Calculated properties

Experimentally, GeSe (Pnma) has a formation enthalpy of -50.3 kJ/mol (298.15 K). r2SCAN+rVV10 gives rock-salt GeSe [Fm-3m] an enthalpy of formation of -0.16 eV atom⁻¹.